Simulation summary

When the band of the rock of CH3 bonded to C (mixed with the rock of CH3 bonded to N; the lower in wavenumber of 2 such; one mode per cell) at the reacting site after the step O-H* + (O)2Hf(NEtMe)2* → (O)3Hf(NEtMe)* + HNEtMe (earlier: Hf(NEtMe)4 binds at O-H and loses NEtMe as HNEtMe, then the grafted group loses NEtMe as HNEtMe to another O-H) on amorphous SiO2 surface model (OH coverage = 4.1 nm⁻²) (simulation cell of 1.5 nm²) is calculated with PBEsol (remark: not checked against measurements; one small patch, and a learned potential made the glass; the product may have lower forms), the out-of-plane IR intensity per cell is 40 km/mol.